Crystal & Space group & Case & Method & Remark & Result & expt. \\
\hline
TiSn2O4 & P42/mbc & O vacancy, site 8g at 0.34 0.84 0.25 & r²SCAN with HSE06 band edges & further charges may be stable & (2+/+) level relative to the valence band maximum 0.73 eV; (2+/+) level's depth below the conduction band minimum 1.22 eV & - \\
orthorhombic GeS & Pnma & N$_\text{S}$ defect, in the growth that favours it most & r²SCAN+rVV10 with HSE06 band edges & - & defect formation energy ΔH$_{D}$,q (q = +1, E$_{F}$ = E$_{V}$) 2.62 eV; defect formation energy ΔH$_{D}$,q (q = 0, E$_{F}$ = E$_{V}$) 2.27 eV; defect formation energy ΔH$_{D}$,q (q = -1, E$_{F}$ = E$_{V}$) 2.53 eV & - \\
Mg$_{3}$Ba$_{2}$F$_{10}$ & C2/m & O$_\text{F}$ defect, site 4i at 0.37 0 0.26 & HSE06 hybrid DFT & - & (+/0) level relative to the valence band maximum 1.80 eV; (+/0) level's depth below the conduction band minimum 7.69 eV; (0/-) level relative to the valence band maximum 4.42 eV; (0/-) level's depth below the conduction band minimum 5.06 eV & - \\
spinel Rh$_{2}$MnO$_{4}$ & - & - & r²SCAN+U & - & heat of formation -1.33 eV/atom & - \\
KNd2CuS4 & Cmcm & (100) surface, ending in KNd2CuS4 over KNd2CuS4, from the bulk band edges & r2SCAN meta-GGA & 4f levels left out & ionization energy 4.41 eV & - \\
Dy$_{2}$O$_{3}$ & Ia$\bar{3}$ & Dy-site B, site 8a at 0 0 0 & DD-RSH-CAM & - & ZPL of the conduction-band-to-defect transition (initial charge state +1) 4.56 eV; structural relaxation energy after a defect of charge +1 captures an electron 1.48 eV; mean phonon energy ħω for electron capture at q = +1 44 meV; lower limit on the Huang–Rhys factor for electron capture by a center of charge +1 33.7; classical energy barrier to non-radiative electron capture by the defect in charge state +1 1.61 eV; PL peak position for radiative electron capture by the +1 charge state 3.08 eV & - \\
CdCON2H4Cl2 & P-1 & F on O's site & r²SCAN+rVV10 with HSE06 band edges & - & (+/-) level relative to the valence band maximum 2.98 eV; (+/-) level's depth below the conduction band minimum 2.27 eV & - \\
(211)-oriented bcc Ta surface & - & terminated by half a plane of Ta over Ta & r2SCAN meta-GGA & - & work function Φ 4.19 eV & work function 4.352 eV (bcc, single crystal, (211) face) \\
monoclinic HfO$_{2}$ & - & Ag hopping between interstitial positions, charge state +2, unpaired electrons: 1 & HSE06 hybrid DFT & this method missed its lab check & migration energy barrier E$_{m}$ within the (1 0 0) plane 2.85 eV & - \\
(111)-oriented B20 RuGe surface & - & terminated by Ru over 3 Ge, from the bulk band edges & HSE06 hybrid DFT & - & EA 4.07 eV & - \\
bulk 2H-WSe$_{2}$ & P6$_{3}$/mmc & Ca hopping between interstitial positions, charge state +2 & r2SCAN meta-GGA & r2SCAN's barrier changed by -0.26 eV from the smaller supercell to the larger, so it may not be converged in the cell's size & 2D migration barrier in the (0 0 1) plane 1.50 eV & - \\
(101)-oriented TlCs$_{4}$SbCl$_{12}$ surface & I4$_{1}$/amd & terminated by Cl (out of SbCl$_{3}$) over half a plane of Cl, 2 Cs, TlCl$_{3}$ (out of TlCl$_{4}$) and Cs$_{2}$Cl$_{2}$, from the bulk band edges & HSE06 hybrid DFT & - & EA 5.38 eV & - \\